{"formula": "orthorhombic TiNbCo2Cu", "sg": "Ama2", "xc": "HISS", "remark": "doubtful: it includes the strain energy of another functional's geometry", "relative energy vs. Pmc21 ordering [meV per atom]": 0.483}